DFT results

We ran r2SCAN on alpha-Sr3(PO4)2 and found that its magnetic moment is 0.0 μ_B/atom.